compound; space group; system; functional; remark; result
O at a subsurface interstitial site of Rh(111); -; 1.8 O atoms/nm², most stable site 2.15 to 4.3 Å deep; RPBE on rescaled rev-vdW-DF2 geometries; the same calculation in rev-vdW-DF2 missed its lab check on pure metals; "E_abs (O reference: H2O(g) − H2(g), exothermic if < 0) 3.84 eV; energy difference ΔE with respect to O at the surface adsorption site 3.31 eV"
rs-ZnO with 75 cation% Mg; -; stress-free, one quasi-random Mg36Zn12O48 cell; HSE06 on r2SCAN+rVV10 geometries; the same calculation in r2SCAN+rVV10 missed its lab check; relative energy with respect to the wurtzite phase -74.5 meV per formula unit
clean Mo(110); -; "bis(cyclopentadienyl)dihydridomolybdenum adsorbed on a full inhibitor layer of aniline (bound by aniline → C6H6N* + ½ H2; 2.6 per nm²), less one molecule per cell,, 1.54 nm² cell"; transition-state theory on optB88-vdW//r2SCAN+rVV10; "not checked against measurements; with estimated vibrations"; "molecular desorption activation energy from the local Arrhenius slope at 250 °C 2.25 eV; log10 k_des (k_des in s⁻¹) for desorption of the intact molecule at 150 °C -8.4; log10 k_des (k_des in s⁻¹) for desorption of the intact molecule at 250 °C -3.2; log10 k_des (k_des in s⁻¹) for desorption of the intact molecule at 350 °C 0.2"
reaction 9 RhSi(s) + Si3H8(g) → 3 Rh3Si4(s) + 4 H2(g); -; -; rev-vdW-DF2; not checked against measurements; "electronic energy change of the reaction, ΔE -0.94 eV; reaction free energy ΔG(T = 200 °C, pi = 1 bar for each gas) -2.38 eV; reaction free energy ΔG(T = 300 °C, pi = 1 bar for each gas) -2.64 eV; reaction free energy ΔG(T = 400 °C, pi = 1 bar for each gas) -2.91 eV"
wurtzite Al0.83Sc0.17N with In on 8.33% of the cation sites; -; stress-free, one quasi-random Al36Sc8In4N48 cell; r2SCAN+rVV10; -; "ECN of Al 4.0; average bond distance of Al to its bonded neighbors 1.903 Å; ECN of In 4.0; average bond distance of In to its bonded neighbors 2.115 Å; ECN of Sc 4.0; average bond distance of Sc to its bonded neighbors 2.069 Å"
amorphous SiO2 with 4.1 OH per nm²; -; "reaction [C7H17NO2Si]H* + MoCl5 → [C7H17NO2Si]MoCl4* + HCl at a full inhibitor layer of (3-aminopropyl)triethoxysilane (bound by APTES + H* → SiC7H18NO2* + C2H6O; 1.4 per nm²), 1.45 nm² cell"; HSE06-D3(BJ)//r2SCAN+rVV10; "not checked against measurements; one patch of a glass that a learned potential made; the separated products may be too high; the slab has a lower form"; reaction energy from the separated reactants to the separated products -0.52 eV
Si(100)-(2×1), with one H on each dimer atom, after replacing 1.7 H per nm² by Br; -; removal of one surface atom as SiBr2(g), 1.18 nm² cell; rev-vdW-DF2//r2SCAN+rVV10; "not checked against measurements; an upper bound"; removal energy of the most easily removed site found, with surface species providing any ligands 5.45 eV
β-Si3N4(0001) terminated by 6.0 OH and 6.0 NH per nm², after substitution of 6.0 OH per nm² by F; -; removal of one surface atom as SiF4(g), 1.50 nm² cell; r2SCAN+rVV10; "not checked against measurements; an upper bound; the starting surface has a lower form"; removal energy of the most easily removed site found, with surface species providing any ligands 8.90 eV
a-InGaZnO4; -; "O atom (bonded to 2 In and 1 Ga; 2.23 Å from the defect) at interstitial H (charge +1; as a hydroxyl; nearest metals Ga at 2.4 Å, Ga at 2.7 Å, Zn at 2.7 Å, Ga at 2.8 Å and Ga at 3.2 Å)"; r2SCAN; "such values missed their lab check; a learned potential made the glass; includes a lasting rearrangement of the glass"; "C_Q(¹⁷O) 4.98 MHz; ηQ 0.77"
solid Al(PMe3)Cl3; -; molecular crystal, space group P21/m, 2 formula units per primitive cell; rev-vdW-DF2; this method missed its lab check on differences between like compounds; ZPE(gas) − ZPE(crystal) -3.0 kJ/mol
the reaction Ru(cymene)(tmm)* → Ru(cyclo[C(CH(CH3)2)CHCHC(CH2)CHCH])(tmm)* + H* on Ru(0001) precovered with 5.0 H per nm²; -; 1.59 nm² cell, cymene: p-cymene, tmm: trimethylenemethane; harmonic transition-state theory on r2SCAN+rVV10//rev-vdW-DF2; "the same calculation in rev-vdW-DF2 missed its lab check on clean surfaces' barriers; the search may have missed a lower arrangement of the layer; any barrier to entering the layer is left out; may be too fast, as any rise to the separated fragments isn't counted"; log₁₀ of the reaction probability per gas-surface collision at 300 °C, without blocking by the layer 0.0
a free-standing (001) film of 6 cation layers cut from polar orthorhombic (Pca21) Hf0.5Zr0.5O2; -; polar axis c, Hf and Zr in alternate planes, with 1 × (NH2⁻ added on the positive face and H⁺ added on the negative face) per 26 Å² cell; LDA on r2SCAN+rVV10 geometries; "not checked against measurements; sensitive to the arrangement of H"; vacuum-level shift on going from the negatively to the positively polarised face -1.24 eV
SiH3 adsorbed at the bare (100) facet of TiN; -; coverage 0.86 per nm², intact; r2SCAN+rVV10; the program warned about an electronic state; "net Bader charge of the adsorbate -0.53 e; ΔWF on adsorption 0.76 eV; adsorbate spin magnetic moment from Hirshfeld partitioning (absolute value) 0.00 μ_B"
amorphous indium gallium zinc oxide with an atomic ratio of In:Ga:Zn = 4:2:3; -; O atom (bonded to 3 In and 1 Ga at 1.92 to 2.30 Å), defect-free, quenched sample 4; HSE06 on r2SCAN geometries; "such values missed their lab check; a learned potential made the glass"; C_Q(¹⁷O) 2.29 MHz
monoclinic hafnium(IV) oxide; P2_1/c, #14; interstitial Ni (Ni_i), charge +1, spin 1/2, about Ci symmetry, nucleus: O with 1 Ni at 1.98 Å and 3 Hf at 2.09 to 2.17 Å, 1.98 Å from the atom with the most spin, mean of 2 alike; DD-PBE0 on HSE06 geometries; -; "Fermi contact hyperfine coupling a_iso of ¹⁷O -25.9 MHz; ¹⁷O dipolar hyperfine coupling T (A∥ = a_iso + 2T) -6.96 MHz; ¹⁷O quadrupole coupling constant -1.90 MHz; integrated spin magnetization in the atom's Voronoi volume 0.033 electrons"
clean W(110); -; "reaction HfCp(NMe2)3 → Hf(C5H5)(NMe2)2* + NMe2* (HfCp(NMe2)3 = (cyclopentadienyl)tris(dimethylamido)hafnium) at a full inhibitor layer of benzenethiol (bound by PhSH → C6H5* + S* + ½ H2; 2.0 per nm²), 1.48 nm² cell, gas at 10 Pa"; transition-state theory on rev-vdW-DF2//r2SCAN+rVV10; "not checked against measurements; the inhibitors move aside, over an unknown barrier; with estimated vibrations"; log k (base 10, k in s⁻¹) for the surface reaction from the adsorbed state at 250 °C -14.4
P42/nmc tetragonal HfO2, Y on 12.5% of cation sites, compensating O vacancies on 3.12% of O sites; -; stress-free, one quasi-random Hf28Y4O62 cell; HSE06 on r2SCAN+rVV10 geometries; "not checked against measurements; the tetragonal cell is distorted, and is tetragonal only on average"; "shift of the highest occupied level from its position in the polar Pca2_1 phase, using anion alignment 0.00 eV; ΔE_CBM vs polar Pca21 phase (anion alignment) 0.61 eV"
amorphous indium gallium zinc oxide with an atomic ratio of In:Ga:Zn = 3:1:2; -; O atom (bonded to 3 In and 1 Zn at 1.98 to 2.59 Å), defect-free, quenched sample 2; HSE06 on r2SCAN geometries; "such values missed their lab check; a learned potential made the glass"; C_Q(¹⁷O) 1.75 MHz
the reaction Mo(NH2)I2* → Mo(NH)I2* + H* on Mo/N-terminated β-Mo2N(001); -; -; optB88-vdW//rev-vdW-DF2; "this method puts whole depositions too far uphill; the program warned about an electronic state"; reaction energy with each species adsorbed separately 0.06 eV
fluorinated β-Ga2O3(010), θ(F) = 11.6 nm⁻²; -; reaction Ga* + F* + HCOOH(g) → Ga(HCOO)* + HF(g) at a top Ga atom (originally bonded to 3 F and 2 O), 1.37 nm² cell; r2SCAN+rVV10; "not checked against measurements; the surface is metastable, as it has a lower form"; reaction energy of the ligand's uptake -1.06 eV
the aqueous cleavage of the Ge-Sn bond of GeH3-SnH3 (a cluster model of GeSn) by OH⁻; -; 3 further explicit waters, etchant at 1 mol/L, direct path with no adduct; ωB97M-V/SMD//B3LYP-D4; "this method missed its lab check; the change with temperature is unreliable"; "overall free-energy barrier ΔG‡ (80 °C, largest climb from the reactants or any earlier minimum) 115.7 kJ/mol; log10 of the reaction rate per bond in 1/s from the Eyring equation at 80 °C with 1 M etchant -4.2"
gallium-doped TiO2 anatase with interstitial hydrogen (1 Ga in place of Ti and 1 H_int in 8 formula units); -; lowest arrangement found, stress-free; LDA; "the same calculation in r2SCAN+rVV10 missed its lab check; these methods wrongly put other TiO2 phases below rutile"; relative phase energy E − E(rutile) 8.4 meV per formula unit
SiH3F* on TiSi2(131) (C54 phase, Si/Ti termination, cell with a < b < c); -; -; detailed balance with unit sticking on r2SCAN+rVV10//rev-vdW-DF2; the same calculation in rev-vdW-DF2 missed its lab check on binding energies; "log10 of the rate constant for desorption in s⁻¹ at 200 °C 2.0; log10 of the rate constant for desorption in s⁻¹ at 300 °C 4.5; log10 of the rate constant for desorption in s⁻¹ at 400 °C 6.3"
baddeleyite (zirconium(IV) oxide); -; Zr monovacancy (VZr), net spin 0 μB at charge 0 and 1 μB at charge -1; r2SCAN; "a lower electronic state was found; from an extrapolated curve; such values missed their lab check"; structural relaxation energy of the q = -1 state from the atomic positions of the q = 0 state 3.63 eV